DFT results

HISS gives an O vacancy–S complex in the interface region of SiO2 on Si(001), model no. 2 (Si side of interface 1, d = 0.8 Å) (remark: one site in one model; not checked against measurements) a passivation reaction energy (negative if exothermic) exchanging atoms with orthorhombic S8 (Fermi level at mid-gap of Si) of -1.22 eV and a passivation reaction energy (negative if exothermic) from H2S, releasing H2 (Fermi level at mid-gap of Si) of -0.73 eV.
r²SCAN gives a vacant O site with S introduced at the defect near the boundary between Si4O5N2 and (001)-oriented Si (a-Si4O5N2 side of interface 1, d = 0.3 Å) (remark: one site in one model; not checked against measurements) a passivation reaction energy (negative if exothermic) exchanging atoms with orthorhombic S8 (Fermi level at mid-gap of Si) of -0.99 eV and a passivation reaction energy (negative if exothermic) from H2S, releasing H2 (Fermi level at mid-gap of Si) of -0.71 eV.